Calculated properties

[PBE+D3(BJ)] ordered ZnGe0.5Si0.5N2 in Pc: conduction-band effective mass = 0.27 m0
[PBE+D3(BJ)] PbCd3Se4 in Cm (remark: doubtful: the k-points may have missed a band edge, or a crossing of bands): conduction-band effective mass = 0.33 m0
[PBE] YScGaN3 in P3m1: conduction-band effective mass = 0.36 m0
[r²SCAN] ordered K0.5Li0.5NbO3 in R3m: conduction-band effective mass = 1.93 m0
[PBEsol] Al3PAsSb in P3m1: conduction-band effective mass = 0.33 m0
[PBE] Ba2Hf2N3Cl3 in P-4m2 (remark: doubtful: the gap is so narrow that the bands may be inverted): conduction-band effective mass = 0.46 m0
[PBEsol] 2H-CuGaO2 in P63/mmc, +3% biaxial strain in the (0001) plane, other dimensions held: conduction-band effective mass = 0.46 m0
[r²SCAN] Lu2ScInN4 in I-4m2: conduction-band effective mass = 0.31 m0